| Crystal | Symmetry | Functional | Remark | Result |
|---|---|---|---|---|
| MgVN2 | No. 14 | r²SCAN+rVV10 | the magnetic order is undecided | maximum atomic magnetic moment μ_max 0.78 μB; magnetisation μ0M 0.24 T; absolute spin polarisation at the Fermi level 100 %; lowest energy among non-FM spin configurations, referenced to FM 3.4 meV per magnetic atom |
| MgNiO2 | No. 58 | r²SCAN+U | - | maximum atomic magnetic moment μ_max 1.65 μB; magnetisation μ0M 0.00 T; lowest energy among non-FM spin configurations, referenced to FM -59.4 meV per magnetic atom |
| La3Si3Sb | No. 12 | r²SCAN | the magnetic order is undecided | maximum atomic magnetic moment μ_max 0.06 μB; magnetisation μ0M 0.02 T; absolute spin polarisation at the Fermi level 4 % |
| CuPd2F6 | No. 14 | r²SCAN+rVV10 | - | maximum atomic magnetic moment μ_max 1.35 μB; magnetisation μ0M 0.00 T; lowest energy among non-FM spin configurations, referenced to FM -75 meV per magnetic atom |
| Cs4Mn3(AsF6)F9 | No. 59 | r²SCAN+U | - | maximum atomic magnetic moment μ_max 4.28 μB; magnetisation μ0M 0.00 T; lowest energy among non-FM spin configurations, referenced to FM -19 meV per magnetic atom |
| Co9Ge4B2 | I-42m | r²SCAN | - | maximum atomic magnetic moment μ_max 0.94 μB; magnetisation μ0M 0.50 T; absolute spin polarisation at the Fermi level 14 %; lowest energy among non-FM spin configurations, referenced to FM 20 meV per magnetic atom |
| CrMoO3 | No. 147 | r²SCAN+U | - | maximum atomic magnetic moment μ_max 2.44 μB; magnetisation μ0M 0.00 T; lowest energy among non-FM spin configurations, referenced to FM -184 meV per magnetic atom |
| CsBi5Co6O17 | C2 | r²SCAN+rVV10 | - | maximum atomic magnetic moment μ_max 2.60 μB; magnetisation μ0M 0.00 T; lowest energy among non-FM spin configurations, referenced to FM -235 meV per magnetic atom |
| VMo2Si2 | P4/mbm | r²SCAN | - | maximum atomic magnetic moment μ_max 1.32 μB; magnetisation μ0M 0.00 T; absolute spin polarisation at the Fermi level 0.00 %; lowest energy among non-FM spin configurations, referenced to FM -44 meV per magnetic atom |
| Mn5CrO6 | No. 131 | r²SCAN+U | - | maximum atomic magnetic moment μ_max 3.97 μB; magnetisation μ0M 0.00 T; lowest energy among non-FM spin configurations, referenced to FM -202 meV per magnetic atom |
| Lu2RuO6 | No. 142 | r²SCAN | - | maximum atomic magnetic moment μ_max 0.77 μB; magnetisation μ0M 0.00 T; lowest energy among non-FM spin configurations, referenced to FM -50 meV per magnetic atom |
| Fe3Co4Sn | P4/mmm | r²SCAN | - | maximum atomic magnetic moment μ_max 3.16 μB; magnetisation μ0M 1.86 T; absolute spin polarisation at the Fermi level 20 %; lowest energy among non-FM spin configurations, referenced to FM 187 meV per magnetic atom |